[PBEsol] Ti₂Fe₂Ir₄CoNi₃Ga₄ (space group Fmm2): E_form = -0.48 eV/atom
[TPSS] HfSi₃O₈ (space group C2/m) (remark: doubtful: it includes the strain energy of another functional's geometry): E_form = -2.84 eV/atom
[OFR2] B₂Al₅As₄Sb₃ (space group R3m) (remark: doubtful: it includes the strain energy of another functional's geometry): E_form = -0.08 eV/atom
[r2SCAN] Ti₄NiCu₃ (space group Pmm2): E_form = -0.19 eV/atom
[PBEsol] Sc₄AgNi₂Mg (space group R3̄m): E_form = -0.25 eV/atom
[MACE-MPA-0 (machine-learned potential)] Sc₂Rh₄Au₂B (space group I4/mmm): E_form = -0.69 eV/atom
[PET-OMat-S (machine-learned potential)] V2Ni (space group I4/mcm): E_form = -0.06 eV/atom
[PBEsol] Pd₅GaP (space group P4/mmm): E_form = -0.61 eV/atom
[HSE06] Co₆SnTeSe (space group I4mm), ferromagnetic (remark: doubtful: it includes the strain energy of another functional's geometry): E_form = 0.05 eV/atom
[AM05] LaRuVSi2 (space group I-4m2) (remark: doubtful: it includes the strain energy of another functional's geometry): E_form = -0.66 eV/atom
[r2SCAN] Sr2CoN2O8 (space group C2/m): E_form = -1.30 eV/atom
[mBEEF] InTiTe₂ (space group P4/mmm): E_form = -0.42 eV/atom
[PET-OMat-S (machine-learned potential)] CsCl-type VRu: E_form = -0.22 eV/atom
[r2SCAN+rVV10] WMo2S2Se2Te2 (space group P3m1), P3m1 order with 4% unlike pairs: E_form = -0.62 eV/atom
[r2SCAN+rVV10] NbMo₂Se₄Te₂ (space group P3m1): E_form = -0.65 eV/atom
[r2SCAN] Ag₄Ru₅ (space group I4/mmm): E_form = 0.20 eV/atom